* BiGa₂Ir₄Nb₄Sb [I-4]: r²SCAN+rVV10 hole mass (harmonic mean over directions) 0.454 m_e, energy of mixing from Nb2Ir2GaBi and Nb2Ir2GaSb in the I-42d structure 1.525 meV/atom